At the ωB97X-D3(BJ) level, gaseous Hf(OH)4⁺ (doublet, cation of: tetrahydroxohafnium) shows a q_Hirshfeld(Hf) of 1.13 e, a minimum Hirshfeld charge of any OH ligand of -0.12 e, a highest Hirshfeld charge on an OH ligand of 0.06 e, a Hirshfeld spin on Hf of -0.02, a lowest Hirshfeld spin population among the hydroxide ligands of 0.00 and a maximum spin population on an individual hydroxide ligand from Hirshfeld analysis of 0.51.

At the ωB97X-D3(BJ) level, gaseous HfCl3(O2CH) (name: trichloro(formato)hafnium) shows a q_Hirshfeld(Hf) of 0.71 e, a minimum Hirshfeld charge on a single Cl atom of -0.20 e, a most positive Hirshfeld charge on a single Cl atom of -0.17 e and a Hirshfeld charge on the formato ligand of -0.16 e.

At the ωB97X-D3(BJ) level, gaseous HfCp2Cl2⁺ (doublet, cation of: dichlorobis(cyclopentadienyl)hafnium) shows a q_Hirshfeld(Hf) of 0.53 e, a least positive Hirshfeld charge on one cyclopentadienyl ligand of 0.33 e, a most positive Hirshfeld charge on one cyclopentadienyl ligand of 0.46 e, a Hirshfeld partial charge on each chlorine atom of -0.16 e, a Hirshfeld spin on Hf of 0.01 and a lowest Hirshfeld spin population on one cyclopentadienyl ligand of 0.31.

At the ωB97X-D3(BJ) level, gaseous HfCl4(SMe2) (name: tetrachloro(dimethyl sulfide)hafnium) shows a q_Hirshfeld(Hf) of 0.55 e, a minimum Hirshfeld charge on a single Cl atom of -0.21 e, a most positive Hirshfeld charge on a single Cl atom of -0.20 e and a Hirshfeld charge on the dimethyl sulfide ligand of 0.24 e.

At the ωB97X-D3(BJ) level, gaseous Hf(OiPr)⁺ (singlet, cation of: isopropoxohafnium) shows a q_Hirshfeld(Hf) of 0.93 e and a net charge on the O-i-Pr group from Hirshfeld population analysis of 0.07 e.

At the ωB97X-D3(BJ) level, gaseous Hf(NMe2)3(OiPr) (name: tris(dimethylamido)(isopropoxo)hafnium) shows a q_Hirshfeld(Hf) of 0.72 e, a Hirshfeld charge q(NMe2) of each dimethylamido ligand of -0.17 e and a net charge on the O-i-Pr group from Hirshfeld population analysis of -0.22 e.

According to ωB97X-D3(BJ), gaseous Hf(vinyl)Cl3⁻ (doublet, anion of: trichloro(vinyl)hafnium) has a q_Hirshfeld(Hf) of 0.40 e, a Hirshfeld group charge q(CH=CH₂) of -0.40 e, a Hirshfeld partial charge on each chlorine atom of -0.33 e, a Hirshfeld spin on Hf of 0.79, a sum of Hirshfeld atomic spin populations over the vinyl ligand of 0.10 and a per-atom Cl Hirshfeld spin population of 0.04.

At the ωB97X-D3(BJ) level, gaseous Hf(tBu)(OMe)3⁺ (doublet, cation of: (tert-butyl)trimethoxohafnium) shows a q_Hirshfeld(Hf) of 0.88 e, a Hirshfeld partial charge of the t-Bu group of 0.49 e, a stockholder (Hirshfeld) charge per MeO ligand of -0.12 e, a Hirshfeld spin on Hf of 0.16, a Hirshfeld spin population on the tert-butyl ligand of 0.83 and a Hirshfeld spin on each OCH3 ligand of 0.01.

According to ωB97X-D3(BJ), gaseous HfF(OH)2⁺ (singlet, cation of: fluorodihydroxohafnium) has a q_Hirshfeld(Hf) of 1.39 e, a q_Hirshfeld(F) of -0.21 e and a q_Hirshfeld per OH ligand of -0.09 e.

At the ωB97X-D3(BJ) level, gaseous Hf(NEtMe)3⁻ (singlet, anion of: tris(ethylmethylamido)hafnium) (remark: more diffuse functions might bind the anion more) shows a q_Hirshfeld(Hf) of 0.18 e and a Hirshfeld charge on each ethylmethylamido ligand of -0.39 e.

According to ωB97X-D3(BJ), gaseous HfCl3(OSiMe3)⁺ (doublet, cation of: trichloro(trimethylsiloxo)hafnium) has a q_Hirshfeld(Hf) of 0.77 e, a minimum Hirshfeld charge on a single Cl atom of -0.15 e, a most positive Hirshfeld charge on a single Cl atom of -0.13 e, a Hirshfeld charge on the trimethylsiloxo ligand of 0.64 e, a Hirshfeld spin on Hf of 0.00 and a per-atom Cl Hirshfeld spin population of 0.00.

According to ωB97X-D3(BJ), gaseous HfCl3(NMe2) (name: trichloro(dimethylamido)hafnium) has a q_Hirshfeld(Hf) of 0.66 e, a minimum Hirshfeld charge on a single Cl atom of -0.21 e, a most positive Hirshfeld charge on a single Cl atom of -0.19 e and a Hirshfeld charge of the dimethylamido group of -0.04 e.

According to ωB97X-D3(BJ), gaseous HfCl(NH2)⁻ (doublet, anion of: amidochlorohafnium) has a q_Hirshfeld(Hf) of -0.26 e, a q_Hirshfeld(Cl) of -0.41 e, a Hirshfeld fragment charge of the amide (NH2) ligand of -0.33 e, a Hirshfeld spin on Hf of 0.98, a Hirshfeld spin on Cl of 0.01 and a Hirshfeld spin population of the amido group of 0.01.

According to ωB97X-D3(BJ), gaseous HfPh(OMe)3⁺ (doublet, rearranged, cation of: trimethoxo(phenyl)hafnium) has a q_Hirshfeld(Hf) of 0.80 e and a Hirshfeld spin on Hf of 0.01.

According to ωB97X-D3(BJ), gaseous HfF3(NMe2)⁻ (doublet, anion of: (dimethylamido)trifluorohafnium) has a q_Hirshfeld(Hf) of 0.43 e, a Hirshfeld partial charge on each fluorine atom of -0.35 e, a Hirshfeld charge of the dimethylamido group of -0.38 e, a Hirshfeld spin on Hf of 0.91, a per-atom F Hirshfeld spin population of 0.02 and a Hirshfeld spin population on the dimethylamido ligand of 0.04.

At the ωB97X-D3(BJ) level, gaseous HfBr(NMe2)2⁻ (singlet, anion of: bromobis(dimethylamido)hafnium) shows a q_Hirshfeld(Hf) of 0.11 e, a q_Hirshfeld(Br) of -0.39 e and a Hirshfeld charge q(NMe2) of each dimethylamido ligand of -0.35 e.